Calculated properties

Task: estimate the r2SCAN+rVV10+SOC result for CScTeY (space group P6_3mc, no. 186).
Answer: average volume per atom 20.2 Å³ per atom

Task: estimate the MACE-MPA-0 (machine-learned potential) result for MgMn3SSeTe2 (space group Cm, no. 8).
Answer: lowest zone-centre optic mode frequency (negative when imaginary) 46.48 cm^-1

Task: estimate the r2SCAN+rVV10 result for Hf3Co (space group Cmcm).
Answer: mean density of states in a window of roughly ±0.2 eV centred on E_F 1.174 states/eV per atom

Q: What does PET-MAD-S 1.6 (machine-learned potential) give for ordered Ca2AsBr0.5I0.5 (space group R-3m, no. 166)?
A: The lowest zone-centre optic mode frequency (negative when imaginary) is 45.80 cm^-1.

Q: What does rev-vdW-DF2 give for AgCuSe6 (space group C2/m, no. 12)?
A: The average volume per atom is 24.3 Å³ per atom.

Task: estimate the r2SCAN result for Co2FePt4Ru2 (space group Cm, no. 8).
Answer: mean density of states in a window of roughly ±0.2 eV centred on E_F 0.950 states/eV per atom, spin polarization P close to the Fermi level -2.50 % and maximum local spin moment 3.226 μ_B

Q: What does HSE06 give for 10H-zinc sulfide (space group P6_3mc, no. 186)?
A: The theoretical minimum direct band gap is 3.293 eV.
Experiment gives ZnS (β, F-43m) a band gap of 3.54 eV (300 K).

Q: What does LDA give for As2Ir2O7 (space group Fd-3m, no. 227)?
A: The E_f is -1.18 eV per atom.

Task: estimate the HSE06 result for CsH6MnNa (space group F-43m, no. 216).
Answer: net magnetic moment μ 0.33 μB/atom

Q: What does HSE06+D3 give for CH4N2Se (space group Pmc21) (at 1 GPa)?
A: The average volume per atom is 11.1 Å³ per atom.

Task: estimate the r2SCAN result for ordered Nb2MoSi1.5Ge0.5 (space group Cm, no. 8).
Answer: mean density of states in a window of roughly ±0.4 eV centred on E_F 0.584 states/eV per atom and relative energy vs. Amm2 ordering 1.389 meV/atom

Task: estimate the WC result for Pb3Pd4Sr2Zn (space group P-4m2, no. 115).
Answer: theoretical band-gap energy 0.00 eV

Task: estimate the PBEsol result for ordered KZr0.5Ti0.5O3 (space group Cm, no. 8) (-0.8% [100] uniaxial strain).
Answer: CBM effective mass 1.41 m_e

Task: estimate the r2SCAN+D3(BJ) result for SbAlI6 (space group C2/m).
Answer: E_f -0.83 eV per atom

Q: What does TM give for C4SnTa3 (space group Pm, no. 6)?
A: The theoretical band-gap energy is 0.00 eV.

Task: estimate the r2SCAN result for Sr2Mg2ZnHg3Si4 (space group Cm) (on the lattice of Sr2Mg2ZnCu3Si4).
Answer: mean density of states in a window of roughly ±0.4 eV centred on E_F 0.148 states/eV per atom, arithmetic mean of the Voigt and Reuss shear moduli 47.65 GPa, modulus of elasticity (Hill average) 125.1 GPa, Hill-averaged Poisson ratio 0.312, polycrystalline longitudinal sound velocity 4.839 km s⁻¹ and polycrystalline transverse sound velocity 2.528 km s⁻¹